{"compound": "NiPt3Zn4", "space_group": "I4/mmm, tetragonal", "method": "DFT (r2SCAN)", "calculated electronic band gap [eV]": 0.00}
{"compound": "Ta3Nb2B6", "space_group": "Cmmm", "method": "DFT (r2SCAN)", "elastic tensor component C44 [GPa]": 251, "elastic tensor component C55 [GPa]": 264, "elastic tensor component C66 [GPa]": 212}
{"compound": "Mg6RuZn12", "space_group": "R-3, rhombohedral", "method": "DFT (r2SCAN)", "DOS(EF) [per eV per atom]": 0.29}
{"compound": "CaFeAmO4", "space_group": "Cmc2_1, orthorhombic", "method": "r²SCAN+U shifted to the HSE06 gap", "E_onset (direct absorption, α = 1/μm) [eV]": 2.85, "calculated E_onset − Eg [eV]": 0.05, "E_onset (direct absorption, α = 10/μm) [eV]": 3.01, "direct optical absorption coefficient α at λ = 589 nm [per μm]": 0.00, "ideal solar conversion efficiency of a 0.5 micron thick PV cell without phonon-assisted absorption [%]": 6.3}